Computed values

| Formula | System | Method | Result |
|---|---|---|---|
| the second transition state in the aqueous cleavage of the Ge-Si bond of GeH(SiH3)(OH)-SiH3 (a cluster model of SiGe) by F⁻ with NH4⁺ | 3 further explicit waters, etchant at 1 mol/L, its parts already together, direct path with no adduct; at this point: H transfer | B3LYP-D4/C-PCM | distance between the central Ge and the leaving Si 4.081 angstrom; magnitude of the imaginary wavenumber 1068 cm^-1 |
| first transition state for cleavage of the Ge–Si bond in the SiGe cluster model GeH2(SiH3)-SiH3 by OH⁻ in aqueous solution | 2 further explicit waters, etchant at 1 mol/L, direct path with no adduct; at this point: Ge-O forms and Ge-Si breaks | B3LYP-D4/C-PCM | distance between the central Ge and the leaving Si 2.896 angstrom; magnitude of the imaginary wavenumber 69 cm^-1; d(Ge–O) of the forming bond 1.974 angstrom; forming bond–leaving group bond angle 175 ° |
| the first intermediate in the aqueous oxidation of the Ge-Si bond of Ge(OH)2F-SiH3 (a cluster model of SiGe) by peracetic acid | 3 further explicit waters, etchant at 1 mol/L, multistep oxidation; at this point: adduct | B3LYP-D4/C-PCM | distance between the central Ge and the leaving Si 2.401 angstrom |
| the second transition state in the aqueous oxidation of the Ge-Si bond of GeH(SiH3)(OH)-SiH3 (a cluster model of SiGe) by H2O2 with HF | 3 further explicit waters, etchant at 1 mol/L, its parts already together, multistep oxidation; at this point: Ge-O forms, Si-O forms, Ge-Si breaks, O-O breaks and 2 H transfers | B3LYP-D4/C-PCM | distance between the central Ge and the leaving Si 3.204 angstrom; magnitude of the imaginary wavenumber 538 cm^-1; d(Ge–O) of the forming bond 2.439 angstrom; forming bond–leaving group bond angle 81 ° |
| first intermediate species in the mechanism by which OH⁻ splits the Ge–Si linkage of Ge(SiH3)(OH)2–SiH3 (a molecular cluster model of SiGe) in water | 1 further explicit water, etchant at 1 mol/L, associative path; at this point: adduct | B3LYP-D4/C-PCM | distance between the central Ge and the leaving Si 2.398 angstrom |
| first transition state in the aqueous oxidation of the Ge-Si bond of Ge(OH)2-Si on an edge of a ten-atom cage cut from silicon and capped with H, as on a (100) face, with Si elsewhere (a cluster model of SiGe) by HO2⁻ | 3 further explicit waters, etchant at 1 mol/L, multistep oxidation; at this point: Si-O forms | B3LYP-D4/C-PCM | distance between the central Ge and the leaving Si 2.414 angstrom; magnitude of the imaginary wavenumber 79 cm^-1 |
| the first transition state in the aqueous cleavage of the Ge-Si bond of GeH-Si at a corner of a ten-atom cage cut from silicon and capped with H, as on a (111) face, with Si elsewhere (a cluster model of SiGe) by OH⁻ | 3 further explicit waters, etchant at 1 mol/L, direct path with no adduct; at this point: Ge-O forms and Ge-Si breaks | B3LYP-D4/C-PCM | distance between the central Ge and the leaving Si 2.516 angstrom; magnitude of the imaginary wavenumber 98 cm^-1; d(Ge–O) of the forming bond 2.411 angstrom; forming bond–leaving group bond angle 178 ° |
| second intermediate of aqueous Ge-Si bond oxidation by H2O2 in the SiGe cluster model Ge(SiH3)(OH)2-SiH3 | 6 further explicit waters, etchant at 1 mol/L, multistep oxidation; at this point: with the bond whole | B3LYP-D4/C-PCM | distance between the central Ge and the leaving Si 2.965 angstrom |
| the second transition state in the aqueous oxidation of the Ge-Si bond of GeH2F-SiH3 (a cluster model of SiGe) by H2O2 | 3 further explicit waters, etchant at 1 mol/L, multistep oxidation; at this point: Ge-O forms, Ge-Si breaks and O-O breaks | B3LYP-D4/C-PCM | distance between the central Ge and the leaving Si 2.485 angstrom; magnitude of the imaginary wavenumber 301 cm^-1; d(Ge–O) of the forming bond 2.550 angstrom; forming bond–leaving group bond angle 44 ° |